- Sn impurity at the Σ7 (321)[-111] symmetric tilt grain boundary of face-centered cubic Ir, Ir substitutional site, 3.5 Å off the boundary plane, 1 solute/0.83 nm²: r²SCAN (remark: this method missed its lab check) segregation energy from substitutional solution in bulk iridium (negative when the solute is bound) -0.17 eV